{"compound": "Mn2Co3Si", "space_group": "P63/mmc", "system": "on the lattice of Ti2Co3Si", "method": "rMS-RPBEl", "mean density of states in a window of roughly ±0.4 eV centred on EF [states/eV per atom]": 0.884, "spin polarization near the Fermi level [%]": -48.15, "largest local magnetic moment (spin contribution) [Bohr magnetons]": 3.669}
{"compound": "NiPdRh₄Zn₆", "space_group": "I4/mmm, tetragonal", "method": "SG4", "mean density of states in a window of roughly ±0.4 eV centred on EF [states/eV per atom]": 0.607}
{"compound": "FeSnPb", "space_group": "Ima2", "system": "no spin", "method": "HSE06", "mean density of states in a window of roughly ±0.4 eV centred on EF [states/eV per atom]": 0.403, "ΔE relative to the FM-initialized calculation [meV per Fe atom]": 1977}
{"compound": "MnNa₂O₄Sn", "space_group": "P2/m, monoclinic", "system": "ferromagnetic", "method": "PBEsol", "mean density of states in a window of roughly ±0.4 eV centred on EF [states/eV per atom]": 0.153, "spin polarization near the Fermi level [%]": 82.17, "largest local magnetic moment (spin contribution) [Bohr magnetons]": 4.371}